DFT results

ωB97M-V//ωB97X-D3(BJ) gives the reaction of NbCl5 with SiH2Cl2 to form Nb(SiHCl2)Cl4 and HCl in the gas phase (remark: not checked against measurements) an activation enthalpy at 298 K (from separated reactants, singlet path) of 126.7 kJ/mol.
r²SCAN gives interstitial Au in a-Si:H with 10 at.% H (average of the lowest-energy sites of the cells) (remark: not checked against measurements; a learned potential made the glass) a transition level above valence band (+1/-1) of 0.47 eV.
r2SCAN + one-dimensional multiphonon theory with HSE06 coupling gives a Co atom occupying a Si lattice site in 4H-silicon carbide (hexagonal Si site, spin moment 1 μB in charge state 0 and 2 μB in charge state -1, metastable in charge state -1) (remark: from an extrapolated curve; other routes probably dominate; such values missed their lab check badly, and real capture can be far faster) a direct multiphonon capture cross-section at 300 K (electron capture at charge 0) of 1.8e-20 cm² and a direct multiphonon capture cross-section at 300 K (hole capture at charge -1) of 7e-18 cm².
ωB97M-V//ωB97X-D3(BJ) gives the gas-phase dissociation AlMe(Me-amd) → AlMe + Me-amd (Me-amd: N,N'-dimethylacetamidinato) (remark: not checked against measurements) a bond dissociation energy at 0 K of 3.19 eV.
r²SCAN gives W_Si substitution at the Σ11 (113)[1-10] STGB in CaF2-type CoSi2 (solute coverage of 2.13 nm⁻²) a shortest W-Co distance of 2.33 Å, a shortest W-Si distance of 2.59 Å and an expansion normal to the boundary, relative to the clean one of 0.04 Å.
r2SCAN-D4//ωB97X-D3(BJ) gives the formation of [Ir(C2H5)(acac)I] from [Ir(acac)] and CH3CH2I by gas-phase oxidative addition (acac: acetylacetonate) (remark: the same calculation in ωB97M-V missed its lab check on transition metals' reaction enthalpies) a reaction enthalpy at 298 K of -361.9 kJ/mol.
HSE06 on r2SCAN geometries gives an O atom (bonded to 2 In and 1 Ga at 1.84 to 2.11 Å) in InGaZnO4 with an amorphous structure (undefected host, quenched structure no. 4) (remark: such values missed their lab check; a learned potential made the glass) a quadrupole coupling C_Q of ¹⁷O of 5.76 MHz.
rev-vdW-DF2//r2SCAN+rVV10 predicts that the reaction Hf(OtBu)4 → Hf(OtBu)3* + OtBu* (Hf(OtBu)4 = tetrakis(tert-butoxo)hafnium) at a full inhibitor layer of trimethoxy(propyl)silane (bound by Si(nPr)(OMe)3 → SiC5H13O2* + CH2O* + ½ H2; 2.0 per nm²) on W (110), bare (1.48 nm² surface unit cell) (remark: not checked against measurements; from a constrained structure, not a true saddle; the inhibitors move aside, over an unknown barrier) has a transition-state energy (relative to the separated reactants) of 3.91 eV, an activation barrier (from the adsorbed state) of 4.81 eV and a shift of the transition-state energy by the inhibitor (inhibited less uninhibited surface, each at its best site) of 6.14 eV.
r2SCAN+rVV10 gives Ge-doped polar orthorhombic Hf0.5Zr0.5O2 (Pca2₁) with Ge on 6.25% of cation sites (film constrained in plane to the (111) net of the polar phase, biaxially strained by +1%, own lowest-energy orientation, alloy modeled by one Hf15Zr15Ge2O64 SQS) an effective coordination number of Ge of 5.6, a mean bond length of Ge of 1.923 Å, an effective coordination number of Hf of 6.4, a mean bond length of Hf of 2.120 Å, an effective coordination number of Zr of 6.5 and a mean bond length of Zr of 2.141 Å.
PBE0-D3(BJ)//ωB97X-D3(BJ) gives the gas-phase dissociative electron attachment e⁻ + Si2HCl5 → SiCl3⁻ + SiHCl2 (parent molecule: pentachlorodisilane) (remark: not checked against measurements) a thermochemical threshold energy at 0 K of 0.36 eV.
r2SCAN+rVV10//rev-vdW-DF2 predicts that the reaction MoCp(CO)2* → MoCp(CO)* + CO* on Mo(110) (remark: the same calculation in rev-vdW-DF2 missed its lab check) has an activation barrier from the adsorbed reactant of 0.96 eV.
PBE0-D3(BJ) gives the gas-phase reaction Si(vinyl)4 → SiH(vinyl)3 + C2H2 (remark: not checked against measurements) an activation enthalpy at 298 K (one step) of 370.6 kJ/mol and an activation entropy at 298 K and 1 bar (one step) of 2 J/(mol K).